With PBEsol, we obtain for the band of the Si-O stretch of OH bonded to Si (mixed with the antisymmetric Si-O stretch of O bonded to two Si; the lower in wavenumber of 2 such; 2 modes per cell) at the reacting site after the step O-H* + O-SiMe2(NMe2)* → (O)2SiMe2* + HNMe2 (earlier: SiMe2(NMe2)2 binds at O-H and loses NMe2 as HNMe2) on amorphous SiO2 with 4.1 OH/nm² (1.5 nm² cell) (remark: not checked against measurements; one small patch, and a learned potential made the glass; the product may have lower forms) an out-of-plane IR intensity per cell of 70 km/mol.